First-principles data

formula & system & theory & remark & E$_{seg}$ vs. substitutional solute in bulk Mo (E$_{seg}$ < 0: segregation favored) [eV] \\
\hline
Sc at the Σ5 symmetric tilt grain boundary with [001] tilt axis and (210) GB plane in bcc Mo & substitutional at the most compressed Mo site, one solute per 0.89 nm² & r2SCAN & this method missed its lab check & 0.02 \\